## In₂NaSbTe₂ (space group I4̄m2, #119)
PET-OMAD-S (machine-learned potential) results
G_Hill: 6.64 GPa
Hill-averaged Young's modulus: 18.40 GPa
C11: 47.04 GPa
C12: 11.85 GPa
C13: 21.73 GPa
C33: 38.89 GPa

## GaAl₃Ba₂O₈ (space group P1, #1)
r²SCAN results
static dielectric constant ε0: 11

## Zr4AgCu (space group Cmmm)
r²SCAN+rVV10 results
electronic density of states near the Fermi level (within about 0.2 eV): 0.593 states/eV per atom

## AlLaLi₂O₄ (space group I4̄2m, #121)
DFT-LDA results
C33: 168.6 GPa
C44: 53.00 GPa
Poisson's ratio (Hill): 0.309
vL (polycrystal): 6.747 km/s
aggregate shear-wave velocity VS: 3.549 km/s
θD^el: 534.9 K